layer of adsorbed C5H7O2 on a Mo(111) slab, 1.2 nm² cell, acac: acetylacetonate / r²SCAN+rVV10//rev-vdW-DF2 (remark: not checked against measurements; a forced packing, past saturation) / mean formation energy per adsorbate at 5.0 per nm², referenced to CH4(g), H2O(g) and H2(g) 4.80 eV
gaseous Cu(hfac)(CO), hfac: hexafluoroacetylacetonato / PBE0-D3(BJ) / molecular dipole moment 2.34 D / energy of the highest occupied molecular orbital -7.76 eV / computed HOMO-LUMO energy gap 5.15 eV / zero-point vibrational energy (ZPVE) 197.7 kJ/mol / entropy at 298 K and standard pressure 524 J/(mol K) / calculated harmonic wavenumber of the strongest IR absorption band 2222 cm-1
initially clean Si(111)-(2×2) adatom–rest-atom surface after adsorption of 15.6 H atoms per nm², reaction H(g) → H(surface), 1.53 nm² surface cell / RPBE//r²SCAN+rVV10 (remark: r2SCAN+rVV10 missed its lab check on metals; a rebuilt layer, which a real surface needn't reach) / average reaction energy from zero to this coverage -2.66 eV
hexafluorobutadiene adsorbed on bare Ru(0001), coverage 0.99 per nm², intact / r²SCAN+rVV10 / adsorbate net charge from Bader analysis -1.05 e / adsorbate-induced work-function shift, Δφ 0.48 eV
gas-phase ion-pair formation e⁻ + Ru(tBu-dad) → Ru⁺ + tBu-dad⁻ + e⁻, tBu-dad: 1,4-di-tert-butyl-1,4-diazabutadiene / PBE0-D3(BJ)//ωB97X-D3(BJ) (remark: not checked against measurements; a ground state's spin is unsure; an atom's spin-orbit lowering may be too small) / thermochemical threshold at 0 K 9.41 eV
low-density a-InGaZnO4 (ρ = 4.75 g/cm³), Ga atom (bonded to 4 O; 3.83 Å from the defect) at an O vacancy holding one H (charge -1; as H on metal; the missing O was bonded to 2 In and 1 Ga; nearest metals Ga at 1.8 Å, In at 2.2 Å, Zn at 2.7 Å, Ga at 3.0 Å and In at 3.2 Å) / LAK on r²SCAN geometries (remark: such values missed their lab check; a learned potential made the glass; it may ionize in a larger cell; metals trap two of the electrons, and in HSE06 such forms are almost never as stable as charge +1) / C_Q (e²qQ/h) of ⁷¹Ga -10.2 MHz
O vacancy occupied by a single H atom in amorphous In-Ga-Zn-O (In:Ga:Zn = 10:1:1), mean over sites, Fermi level at the conduction band minimum, against ½O2 and ½H2 / DD-PBE0 (remark: a learned potential made the glass; not checked against measurements; some of its traps are shallow in r2SCAN, and may ionise in a larger cell) / energy of formation for charge state -1 4.58 eV
reaction Rh(cod)* + O* → Rh(cyclo[CH2CH2CHCHCH2CHCHCH])* + OH* on Rh(211), cod: 1,5-cyclooctadiene / harmonic transition-state theory on RPBE//rev-vdW-DF2 / base-10 logarithm of the per-site forward rate constant in s⁻¹ at 200 °C and unit coverages 1.3 / base-10 logarithm of the per-site forward rate constant in s⁻¹ at 300 °C and unit coverages 3.3 / base-10 logarithm of the per-site forward rate constant in s⁻¹ at 400 °C and unit coverages 4.7 / log10 of the backward rate constant in site⁻¹ s⁻¹ at 300 °C and unit coverages 2.2